Computed values

MoTiN2 (P-6m2, no. 187), -3% biaxial strain in the (10-10) plane, other dimensions held | DFT-r2SCAN | calculated energy band gap: 0.00 eV
BiNaO2 (P4mm, no. 99), at 5 GPa | DFT-PBE | calculated energy band gap: 0.95 eV
HfCl4 (P2/c) | GW (G₀W₀@PBE) | calculated energy band gap: 6.43 eV
SiGe (Pmma), at 3 GPa | SCAN | calculated energy band gap: 0.50 eV; vs lab value: Si0.5Ge0.5 (alloy, amorphous): optical gap 1.43 eV (film, hydrogenated a-Si,Ge:H, about 50 at.% Ge, magnetron sputtered, Tauc plot)
YAl3O6 (R3) | DFT-PBEsol | calculated energy band gap: 5.19 eV
ordered Cd0.6Zn0.4S0.6Se0.4 (R3m, no. 160), -4.5% uniaxial strain along [1-100], other dimensions held | mBJ | calculated energy band gap: 2.58 eV
Pb2CGe (P3m1, no. 156), at 8 GPa | DFT (LDA) | calculated energy band gap: 0.00 eV
antimony(III) selenide, 2D sheet | DFT-PBEsol | calculated energy band gap: 0.70 eV